{"formula": "Pd9FeMg2", "sg": "P4/mmm, No. 123", "xc": "r2SCAN with spin–orbit coupling", "orbital moment μ_L of Fe for spins parallel to the a axis [μ_B]": 0.059}
{"formula": "niobium arsenide (103) contact on BiAlO3(11-20)", "xc": "r2SCAN+rVV10 with HSE06 band edges", "remark": "this method failed a lab check: a barrier's change between two metals on one substrate", "n-type Schottky barrier height [eV]": 1.03}
{"formula": "HfGeTe4(010)/tin monosulfide (100) heterointerface", "xc": "r2SCAN+rVV10 with HSE06 band edges", "remark": "this method missed its lab check", "CBO (HfGeTe4 relative to SnS) [eV]": -0.39}
{"formula": "TiGeO4", "sg": "P21/c", "case": "Al on Ti's site, in the growth that favours it most", "xc": "r2SCAN with HSE06 band edges", "E_form (E_F at midgap) [eV]": 0.18}
{"formula": "amorphous Al1O0.33N0.78 on monolayer MoS2", "xc": "r2SCAN", "remark": "a learned potential made the glass; this method failed its lab check", "dielectric film density [g/cc]": 3.034, "relative permittivity of the insulating film at optical frequencies": 3.930}
{"formula": "In3Pt4Mg", "sg": "I4/mmm, No. 139", "xc": "r2SCAN", "visible light transmission (VLT) through a 10 nm film [%]": 37}
{"formula": "InGeIrO6", "sg": "P-31c, No. 163", "xc": "r2SCAN shifted to the HSE06 gap", "RI (long-wavelength limit)": 4.18, "optical permittivity ε_opt": 18.8, "index of refraction at 589 nm": 0.46, "static electronic birefringence": 2.490, "birefringence Δn at 589 nm": 0.917, "threshold energy for direct absorption of 1 per micrometer [eV]": 1.08}
{"formula": "Pt5P2", "sg": "C2/c, No. 15", "xc": "r2SCAN", "lowest of the three principal unscreened plasma energies [eV]": 3.13, "lowest plasmon energy ħω_pl [eV]": 21.86, "width of the hyperbolic region [eV]": 0.00}
{"formula": "LiI", "sg": "Fm-3m", "xc": "B3LYP", "zone-center TO phonon frequency [1/cm]": 27.8, "experiment": "zone-centre TO phonon 144 cm⁻¹ (NaCl structure)"}
{"formula": "K3ErSi3O10H2", "sg": "Pnma, No. 62", "case": "H vacancy (VH), optimal growth conditions for forming the defect", "xc": "r2SCAN with HSE06 band edges", "formation energy at the VBM for charge state +1 [eV]": 0.33}
{"formula": "single-layer tungsten diselenide/aluminum(110) interface", "xc": "r2SCAN+rVV10", "vacuum level shift on adding the 2D layer [eV]": 0.103}
{"formula": "AuLaBaS3", "sg": "Cmcm, No. 63", "xc": "r2SCAN+rVV10", "asymmetry parameter of the electric field gradient at La": 0.02}
{"formula": "RuTa2O7F", "sg": "Cmmm", "xc": "r2SCAN with spin–orbit coupling", "magneto-crystalline anisotropy energy density K_MCA [MJ/m³]": 0.23, "magnetic anisotropy energy (MAE) [meV per magnetic atom]": 0.19}
{"formula": "Al2Cu2Te3Se", "sg": "C2, No. 5", "xc": "GW (G₀W₀@r2SCAN)", "calculated direct gap E_g^dir [eV]": 2.21, "calculated E_g (with SOC) [eV]": 2.11, "calculated direct band gap with SOC [eV]": 2.11}
{"formula": "OsICl6", "sg": "C2/m, No. 12", "xc": "r2SCAN+rVV10", "electric field gradient V_zz at Os [×10²¹ V/m²]": 27.1, "asymmetry parameter of the electric field gradient at Os": 0.02, "Os NQCC (absolute value) [MHz]": 564, "highest pure quadrupole resonance frequency of osmium [MHz]": 282}
{"formula": "AuBa3N", "sg": "P2_1/m, No. 11", "case": "recoil-free γ-ray resonance absorption by gold-197", "xc": "r2SCAN+rVV10", "gold quadrupole splitting Δ [mm/s]": -2.09, "electric field gradient V_zz at Au [×10²¹ V/m²]": -19.7, "asymmetry parameter of the electric field gradient at Au": 0.08}